Calculated properties

PBEsol run on TiZrSr₂O₆ [No. 99], under 4 GPa finished: unit-cell edge length a = 5.600 Å, c lattice constant = 4.058 Å, theoretical density = 5.355 g cm⁻³, mean nearest-neighbour (NN) spacing = 2.073 Å, shortest O–X distance (X in the first shell) = 1.822 Å, maximum distance from O to its first-shell neighbors = 2.063 Å
rev-vdW-DF2 run on VMoTe₂Se₂ [No. 156], +0.5% (0001) biaxial strain finished: unit-cell edge length a = 3.452 Å, c lattice constant = 13.24 Å, theoretical density = 6.803 g cm⁻³, mean nearest-neighbour (NN) spacing = 2.589 Å, shortest Mo–X distance (X in the first shell) = 2.560 Å, maximum distance from Mo to its first-shell neighbors = 2.728 Å